DFT results

According to HSE12, PtTiS2Se2 (space group P-3m1, trigonal) (on the lattice of HfPtS2Se2) has a calculated band gap of 0.79 eV.
According to HSE06, AlNiTa (space group P-6m2, hexagonal) has a calculated band gap of 0.00 eV.